According to DFT (r2SCAN), an O atom (bonded to 3 In and 1 Ga; 2.98 Å from the defect) at an O vacancy holding one H (charge +1; as H on metal; the missing O was bonded to 1 In, 1 Ga and 1 Zn; nearest metals In at 1.9 Å, Ga at 2.3 Å, Zn at 2.4 Å, In at 2.8 Å and In at 3.4 Å) in InGaZnO4 in the amorphous state (remark: such values missed their lab check; a learned potential made the glass; the sign means little, as η is near 1) has a C_Q(¹⁷O) of 3.60 MHz and a quadrupolar asymmetry parameter η_Q of 0.97. According to DFT (r2SCAN), an O atom (bonded to 1 In, 1 Ga and 2 Zn at 1.89 to 2.24 Å) in a-InGaZnO (In:Ga:Zn = 2:2:1) (sample 3, generated by quenching, no defect introduced) (remark: such values missed their lab check; a learned potential made the glass) has a C_Q(¹⁷O) of -2.62 MHz and a quadrupolar asymmetry parameter η_Q of 0.63. At the HSE06 on r2SCAN geometries level, an O atom (bonded to 1 Ga and 3 Zn; 3.87 Å from the defect) at an O vacancy holding two H (charge +2; as one H on metal and a hydroxyl; the missing O was bonded to 2 Ga and 1 Zn; nearest metals Ga at 1.8 Å, Zn at 1.9 Å, Ga at 2.0 Å, Ga at 3.2 Å and Ga at 3.4 Å) in a-InGaZnO (In:Ga:Zn = 1:1:4) (remark: such values missed their lab check; a learned potential made the glass) shows a C_Q(¹⁷O) of 1.71 MHz. At the DFT (r2SCAN) level, an O atom (bonded to 4 Zn; 3.02 Å from the defect) at an O vacancy holding one H (charge -1; as H on metal; the missing O was bonded to 1 In, 1 Ga and 2 Zn; nearest metals Ga at 1.9 Å, Zn at 2.0 Å, Zn at 2.3 Å, In at 2.9 Å and Zn at 3.5 Å) in a-InGaZnO (In:Ga:Zn = 1:3:6) (remark: such values missed their lab check; a learned potential made the glass; it may ionize in a larger cell; metals trap two of the electrons, and in HSE06 such forms are almost never as stable as charge +1) shows a C_Q(¹⁷O) of 1.51 MHz and a quadrupolar asymmetry parameter η_Q of 0.65.